Calculated properties

Al3 Ru1 [I4/mmm] was studied in r²SCAN, where its mean atomic volume equals 14 Å³/atom. Within r2SCANh, ScSbS3 [Pna21] is found to have a mean atomic volume of 23 Å³/atom. cuprous telluride (Cu2Te) [Pmmn] was studied in r²SCAN, where its mean atomic volume equals 19 Å³/atom. Within r²SCAN, Ga2 Mg2 O5 [C2/m] is found to have a mean atomic volume of 10 Å³/atom. Al4 Sb3 Te1 [I-42m] was studied in r²SCAN, where its mean atomic volume equals 30 Å³/atom. Within r2SCAN+U, Mn5 O8 Zn3 [R-3m] is found to have a mean atomic volume of 11 Å³/atom. Within r²SCAN, Au4 Li1 Na1 [F-43m] is found to have a mean atomic volume of 20 Å³/atom. Within r2SCAN+rVV10, Al1 Ge3 O8 [Cmmm] is found to have a mean atomic volume of 9 Å³/atom.